Q: What does DFT (PBE) give for CsSrI2Cl in Pm?
A: The electron effective mass is 0.35 mₑ.

Task: estimate the r2SCAN meta-GGA result for YScIn4Al2N8 in Fmm2.
Answer: electron effective mass 0.15 mₑ

Task: estimate the PBE+D3(BJ) result for SnGeS2Se2 in Pm (remark: doubtful: the gap is so narrow that the bands may be inverted).
Answer: electron effective mass 0.41 mₑ

Task: estimate the SCAN result for Zn4SnSiGe2N8 in P1.
Answer: electron effective mass 0.20 mₑ

Q: What does r2SCAN meta-GGA give for In2AlP2Sb in Imm2?
A: The electron effective mass is 0.11 mₑ.

Q: What does DFT-LDA give for In2AlGaO6 in Cm?
A: The electron effective mass is 0.25 mₑ.

Q: What does vdW-DF-C09 give for Ca2TiGeN4 in I-4?
A: The electron effective mass is 1.02 mₑ.

Q: What does GFN1-xTB (tight binding) give for W3MoS5TeSe2 in Pm (remark: doubtful: it relaxed to a cell whose proportions differ from the given one's by over 8%)?
A: The electron effective mass is 0.84 mₑ.

Q: What does DFT (PBEsol) give for Cs3RbAs4O8 in Pm?
A: The electron effective mass is 2.45 mₑ.

Task: estimate the DFT (PBE) result for lithium tantalate (LiTaO3) in R-3c (remark: doubtful).
Answer: electron effective mass 0.64 mₑ

Task: estimate the DFT (PBEsol) result for ScInGa2O6 in R3.
Answer: electron effective mass 0.29 mₑ

Task: estimate the DFT (PBE) result for Cd3HgSb4S8Cl4 in Pm.
Answer: electron effective mass 0.46 mₑ